With r²SCAN+rVV10, we obtain for Bi<sub>2</sub>O<sub>2</sub>ICl<sub>2</sub> [P-1] a formation enthalpy of -1.24 eV/atom.
Calculations on Mo2O3 [P-31c] with r²SCAN+U yield a formation enthalpy of -1.88 eV/atom.
With r²SCAN+U, we obtain for NiGeO<sub>3</sub> [Pbca] a formation enthalpy of -1.65 eV/atom.
Calculations on MoVHf [Imma] with r2SCAN yield a formation enthalpy of -0.14 eV/atom.
With r²SCANh, we obtain for ZnGa2SiAs4 [I-42m] a formation enthalpy of -0.39 eV/atom.
Calculations on Sn3GeS8 [P-3m1] with HSE06+D3 yield a formation enthalpy of -0.45 eV/atom.
Calculations on CuGaGe2P4 [I-42m] with r²SCAN+rVV10 yield a formation enthalpy of -0.23 eV/atom.
Calculations on Ta<sub>3</sub>HfAu<sub>3</sub>O<sub>11</sub> [R-3c] with r2SCAN yield a formation enthalpy of -2.36 eV/atom.
With r2SCAN, we obtain for lithium oxide [Pnma] a formation enthalpy of -1.89 eV/atom. When Li2O (Fm-3m) is measured, the formation enthalpy is -596 kJ/mol, or -2.06 eV/atom (298 K).
With r2SCAN, we obtain for Be<sub>2</sub>Ir<sub>3</sub>Dy [P6/mmm] a formation enthalpy of -0.73 eV/atom.
With r2SCAN, we obtain for Sc5SiS4 [I4/m] a formation enthalpy of -1.88 eV/atom.
With r²SCANh, we obtain for BaSr7Ti8O24 [Pm-3m] a formation enthalpy of -3.47 eV/atom.
Calculations on ZnBaOTe [R3m] with rev-vdW-DF2 yield a formation enthalpy of -1.72 eV/atom.
Calculations on Cu<sub>4</sub>AgYO<sub>8</sub> [I-4] with r2SCAN yield a formation enthalpy of -1.20 eV/atom.
Calculations on Ag2Hg5GeS8 [I-4m2] with r²SCAN+rVV10 yield a formation enthalpy of -0.19 eV/atom.
With r2SCAN, we obtain for GaBaSi<sub>5</sub> [Pnma] a formation enthalpy of -0.18 eV/atom.
With r2SCAN, we obtain for Sr2Ti2Ta3Fe4Sb5S2 [I-4m2] a formation enthalpy of -0.69 eV/atom.
With r²SCAN+rVV10, we obtain for Cd3ZnS4 [I-42m] a formation enthalpy of -0.82 eV/atom.
Calculations on TaAuLi<sub>2</sub>Te<sub>4</sub> [C2/m] with r2SCAN yield a formation enthalpy of -0.43 eV/atom.
With r2SCAN, we obtain for CoFe<sub>3</sub>Si<sub>4</sub> [P3<sub>1</sub>] a formation enthalpy of -0.33 eV/atom.
Calculations on CdBiO<sub>2</sub>Br [Pnma] with HSE06+D3 yield a formation enthalpy of -1.14 eV/atom.
With r2SCAN, we obtain for In<sub>3</sub>S<sub>4</sub> [R-3m] a formation enthalpy of -0.69 eV/atom.
With r²SCAN+U, we obtain for ScFeF<sub>5</sub> [C2/c] a formation enthalpy of -3.49 eV/atom.
With r²SCAN+rVV10, we obtain for Lu2Pt2BiSb [I-42d] a formation enthalpy of -1.20 eV/atom.
Calculations on GaLaBa<sub>2</sub>Te<sub>3</sub>Se<sub>2</sub> [Ima2] with r2SCAN yield a formation enthalpy of -1.67 eV/atom.
With HSE06, we obtain for Ga<sub>2</sub>ZnON<sub>2</sub> [P3m1] a formation enthalpy of -0.87 eV/atom.
With r2SCAN, we obtain for SiO2 [R32] a formation enthalpy of -2.98 eV/atom. Experiment gives SiO2 (phase not stated) a formation enthalpy of -217.7 kcal/mol (298 K, crystalline).
Calculations on silver aluminum selenide [P2<sub>1</sub>2<sub>1</sub>2<sub>1</sub>] with r2SCAN yield a formation enthalpy of -0.73 eV/atom.
With r2SCAN, we obtain for cobalt titanate [R3c] a formation enthalpy of -2.45 eV/atom. Experimentally, CoTiO3 (trigonal, R-3) has a formation enthalpy of -1207.5 kJ/mol (298 K).
With r2SCAN, we obtain for Th<sub>4</sub>Ga<sub>3</sub>Pd<sub>11</sub>La<sub>2</sub>O<sub>10</sub> [I4/mmm] a formation enthalpy of -2.31 eV/atom.
Calculations on thallium bismuth sulfide [R-3m] with optB86b-vdW yield a formation enthalpy of -0.47 eV/atom.
Calculations on PtTe5 [P-3m1] with r²SCAN+D4 yield a formation enthalpy of -0.15 eV/atom.